Calculated properties

Ba2 In1 Mg6 in C2/m, no. 12, La atom occupying a Ba lattice site, substitution level 1/8 / WC / mean density of states in a window of roughly ±0.4 eV centred on EF 0.646 states/eV per atom